| compound | system | functional | remark | average binding energy per adsorbate at 3.9 per nm², with negative meaning bound [eV] |
|---|---|---|---|---|
| adlayer of dmbd on Al/Ru-terminated RuAl(110) | 1.01 nm² cell, dmbd: 2,3-dimethylbutadiene | r²SCAN+rVV10//rev-vdW-DF2 | not checked against measurements; a forced packing, past saturation; the slab's lower magnetic state isn't used | -1.10 |